Computed values

NbTi8 (I4/mmm), (110) facet, 12.3 Å film; HSE06; density of states within about 0.2 eV of the Fermi level: 1.386 states/eV per atom
AlAu8Pd2 (C2/m), (100) facet, 20.7 Å film; HSEsol; density of states within about 0.2 eV of the Fermi level: 0.301 states/eV per atom
Ag2GaInSr (Imm2); r2SCAN+SOC; density of states within about 0.2 eV of the Fermi level: 0.424 states/eV per atom
CuGa2Te4 (I-42m), (101) facet, 10.3 Å film; PBEsol; density of states within about 0.2 eV of the Fermi level: 0.552 states/eV per atom
CoMnS2 (P-4m2), free-standing 2D crystal, 1 layer; rev-vdW-DF2; density of states within about 0.2 eV of the Fermi level: 0.691 states/eV per atom
NbTi, slab model of the (110) surface, about 14 Å thick, with Ta for the outermost Nb; PBEsol; density of states within about 0.2 eV of the Fermi level: 1.694 states/eV per atom
Al4BaPt4, slab model of the (101) surface, about 8 Å thick (on the ordered crystal's own axes), with Ga for the outermost Al; HISS+SOC; density of states within about 0.2 eV of the Fermi level: 0.343 states/eV per atom
Bi3Ni (Pnma), (010) facet, 6.1 Å film; PBEsol (remark: doubtful); density of states within about 0.2 eV of the Fermi level: 0.469 states/eV per atom
RuIr2Si2 (P-3m1), (0001) surface, 10.2 Å film; vdW-DF-C09; density of states within about 0.2 eV of the Fermi level: 0.594 states/eV per atom
Al2NiPt, slab model of the (110) surface, about 8 Å thick; r2SCAN (remark: doubtful); density of states within about 0.2 eV of the Fermi level: 0.440 states/eV per atom
AsSc4Te4 (C2/m); PBEsol; density of states within about 0.2 eV of the Fermi level: 0.312 states/eV per atom; shear modulus (Hill average): 37.81 GPa; Young's modulus (Hill average): 92.01 GPa; Poisson's ratio (Hill average): 0.217; longitudinal speed of sound in a polycrystal: 4.321 km/s; transverse speed of sound in a polycrystal: 2.599 km/s
Fe2Ni6Pd, slab model of the (001) surface, about 7 Å thick (on the ordered crystal's own axes), with Mn for the outermost Ni; HSE06 (remark: doubtful: the cells may be in different spin or electronic states, so their differences needn't come from the stated change); density of states within about 0.2 eV of the Fermi level: 0.267 states/eV per atom; spin polarisation near the Fermi level: -21.18 %; largest spin moment on one atom: 4.228 μB
Ir2Co (I4/mmm), (101) surface, 10.3 Å film; PBEsol; density of states within about 0.2 eV of the Fermi level: 1.380 states/eV per atom; spin polarisation near the Fermi level: -10.45 %; largest spin moment on one atom: 1.367 μB
CoFe2MnNi2 (P4/mmm), (110) facet, 3.4 Å film; r2SCAN; density of states within about 0.2 eV of the Fermi level: 0.927 states/eV per atom; spin polarisation near the Fermi level: -66.94 %; largest spin moment on one atom: 3.998 μB
LaN2V (P3121), (10-10) facet, 6.4 Å film; PBEsol; density of states within about 0.2 eV of the Fermi level: 0.613 states/eV per atom; spin polarisation near the Fermi level: 12.87 %; largest spin moment on one atom: 0.519 μB
RuTi3 (Fm-3m), (110) facet, 8.8 Å film; PBEsol; density of states within about 0.2 eV of the Fermi level: 1.576 states/eV per atom; spin polarisation near the Fermi level: -0.54 %; largest spin moment on one atom: 0.721 μB
SrPdZnSn2 (P4/nmm); r2SCAN; density of states within about 0.2 eV of the Fermi level: 0.383 states/eV per atom
Ge2NiZr2 (C2/m); r2SCAN; density of states within about 0.2 eV of the Fermi level: 0.510 states/eV per atom
HfNb2Si2, slab model of the (100) surface, about 10 Å thick (on the ordered crystal's own axes); HSE06; density of states within about 0.2 eV of the Fermi level: 0.560 states/eV per atom
RuAgCu2 (P3m1), (11-20) surface, 5.3 Å film; r2SCAN; density of states within about 0.2 eV of the Fermi level: 0.569 states/eV per atom; spin polarisation near the Fermi level: 7.98 %; largest spin moment on one atom: 0.392 μB
CoFeZn, slab model of the (110) surface, about 10 Å thick, with Rh for the outermost Co; r2SCAN; density of states within about 0.2 eV of the Fermi level: 0.494 states/eV per atom; spin polarisation near the Fermi level: -36.59 %; largest spin moment on one atom: 3.042 μB
NbRh, (001) film, about 11 Å thick, with V for the outermost Nb; r2SCAN; density of states within about 0.2 eV of the Fermi level: 0.770 states/eV per atom; spin polarisation near the Fermi level: 9.33 %; largest spin moment on one atom: 2.140 μB
In4Pt (P4/nbm), (101) facet, 4.3 Å film; v2-sregTM (remark: doubtful); density of states within about 0.2 eV of the Fermi level: 0.495 states/eV per atom
RhCo2Al4 (R-3m), (10-11) surface, 10.4 Å film; vdW-DF; density of states within about 0.2 eV of the Fermi level: 0.558 states/eV per atom; spin polarisation near the Fermi level: -6.30 %; largest spin moment on one atom: 0.984 μB
ZrTi2VN4 (R-3m), (11-20) surface, 7.5 Å film; vdW-DF-cx; density of states within about 0.2 eV of the Fermi level: 0.573 states/eV per atom
BiMg5Rh6, slab model of the (010) surface, about 13 Å thick ({110} on the underlying cubic axes), with Li for the outermost Mg; HSE06; density of states within about 0.2 eV of the Fermi level: 0.424 states/eV per atom
MnIr3 (P-6m2); LDA; density of states within about 0.2 eV of the Fermi level: 0.861 states/eV per atom; mean Fermi velocity: 4.811 10⁵ m/s
LaSSeY (R3m); HSE06; density of states within about 0.2 eV of the Fermi level: 0.340 states/eV per atom; mean Fermi velocity: 5.544 10⁵ m/s
Hf5Zn (Cmmm), (010) surface, 6.5 Å film; r2SCAN; density of states within about 0.2 eV of the Fermi level: 1.829 states/eV per atom
Cl2O2Os (I4/mmm), free-standing 2D crystal, 1 layer; HSE06+D3(BJ) (remark: doubtful); density of states within about 0.2 eV of the Fermi level: 0.351 states/eV per atom; spin polarisation near the Fermi level: -30.10 %; largest spin moment on one atom: 0.472 μB
Mg8Pt2Ni (C2/m), (110) surface, 4.3 Å film; PBEsol; density of states within about 0.2 eV of the Fermi level: 0.535 states/eV per atom
Ta2ReS5Se (Cm); rMGGAC; density of states within about 0.2 eV of the Fermi level: 0.367 states/eV per atom